Cs3AuCl2 [I4/mmm] by PET-MAD-S 1.6+D3(BJ) (machine-learned potential) → lowest q = 0 optical phonon frequency ν_opt (minus sign if imaginary) 21.41 cm^-1
Cu3Nb2O8 [P-1] by SevenNet-l3i5 (machine-learned potential) (remark: not the ground state) → lowest q = 0 optical phonon frequency ν_opt (minus sign if imaginary) 88.85 cm^-1
ZrV5C6 [P4/mmm] by PET-MAD-S 1.6 (machine-learned potential) (remark: without LO-TO splitting) → highest optical phonon frequency at Γ 706 cm^-1
K3In2I5 [C2/m] by evGW0@r²SCAN → calculated energy band gap 3.78 eV